First-principles data

the lanthanum palladium antimonide LaPdSb in No. 216 was studied in B1WC, where its theoretical E_gap equals 0.88 eV.
Within HISS, the thallium gallium aluminum phosphide TlGa3Al2P6 in No. 156 is found to have a theoretical E_gap of 1.63 eV.
Be2SnSiP4 in No. 82 was studied in PBE0, where its theoretical E_gap equals 2.28 eV.
In2Al5Sb4As3 in R3m was studied in DD-PBE0, where its theoretical E_gap equals 0.79 eV.